DFT results

compound & space group & case & method & remark & result \\
\hline
KNa$_2$BiBr$_6$ & R3 & Li at the Na position (site 2 of 2), 1 in 6 & N12 & - & ΔE$_{sub}$ 0.28 eV \\
Mn$_5$Co$_2$(0 0 1) surface & C2/c & 12.4 Å film & PBEsol & doubtful & average nearest-neighbor distance 2.355 Å; film thickness (nucleus to nucleus) 11.97 Å; min. internuclear distance 2.312 Å \\
RbAgO$_2$ & Pmmm & - & HSE12 & - & calculated largest energy gap near the Fermi level 2.782 eV; calculated HOMO-LUMO energy gap ΔE$_{HL}$ 2.782 eV \\
MgZnSi$_2$P$_4$ & I$\bar{4}$ & Au at the Zn position, 1 in 5 & r2SCAN & - & net μ$_{spin}$ per cell 1 μB; maximum site-projected spin moment 0.162 μB \\